Calculated properties

According to ωB97M-V//ωB97X-D3(BJ), electron-impact cracking of SiHF2Br gas to SiF2Br⁺ + H + 2e⁻ (remark: not checked against measurements) has a thermochemical onset at 0 K of 12.38 eV. According to r2SCAN-D4//ωB97X-D3(BJ), the gas-phase dissociative electron attachment e⁻ + SnMeF2 → SnF2 + CH3⁻ (remark: not checked against measurements) has a thermochemical onset at 0 K of 0.88 eV. According to CCSD(T)//ωB97X-D3(BJ), the gas-phase dissociative ionization e⁻ + GeHCl2 → GeCl2 + H⁺ + 2 e⁻ (remark: not checked against measurements) has a thermochemical onset at 0 K of 14.89 eV. At the ωB97M-V//ωB97X-D3(BJ) level, the W(NH2)2 + O⁻ channel of DEA to gaseous WO(NH2)2 (remark: not checked against measurements; a ground state's spin is unsure) shows a thermochemical onset at 0 K of 6.53 eV.